Crystal	Case	Method	Remark	Result
silanol-terminated SiO2 (α-cristobalite, (101) face) with 4.9 single ≡Si–OH sites per nm²	surface O atom (bonded to Si, and to W of the adsorbate; 0.1 Å below the adsorbate-free surface's top heavy atom; one of 2 alike) beside the adsorbed product of the step O-H* + O-WF5* → (O)2WF4* + HF (earlier: WF6 binds at O-H and loses F as HF), coverage 0.61 per nm²	r2SCAN ΔSCF on r2SCAN+rVV10 geometries	its lab check passed, but had no case like this; the product may have lower forms	binding energy Eb of the oxygen 1s level with respect to the vacuum level of the surface without adsorbates (calibrated to one measured line) 538.29 eV; O 1s BE shift from the substrate signal 0.32 eV; O 1s XPS shift due to initial-state effects, measured from the substrate's own peak 1.15 eV; ΔBE_final(O 1s) vs. substrate peak -0.83 eV
bare W(110) slab	O atom (bonded to C, and to W of the surface; one of 2 alike) of intact adsorbed tricarbonyl(1,3-cyclohexadiene)ruthenium, coverage 0.88 per nm²	RPBE ΔSCF on r2SCAN+rVV10 geometries	its lab check passed, but had no case like this; partly dissociated, with a bond stretched by over 18%	O 1s core-level binding energy relative to EF (calibrated against one experimental peak) 530.79 eV
bare Cu(111) slab	O atom (bonded to C and Ge, and to Cu of the surface; O-C 1.42 Å, O-Ge 2.03 Å, O-surface Cu 1.99 Å; one of 2 alike) of intact adsorbed Ge(OMe)4, coverage 1.14 per nm²	r2SCAN ΔSCF on r2SCAN+rVV10 geometries	its lab check passed, but had no case like this; at best metastable, as a reacted form is lower	O 1s core-level binding energy relative to EF (calibrated against one experimental peak) 530.34 eV
OH-terminated bixbyite In2O3(111) with a bridging OH density of 3.4 nm⁻²	O atom (in C2H5O; bonded to C, and to 2 In of the surface) of the adsorbed product of the step OH* + EtOH → OEt* + H2O, coverage 0.56 per nm²	PBEsol ΔSCF on r2SCAN+rVV10 geometries	the product may have lower forms	binding energy Eb of the oxygen 1s level with respect to the vacuum level of the surface without adsorbates (calibrated to one measured line) 535.09 eV; O 1s BE shift from the substrate signal 1.03 eV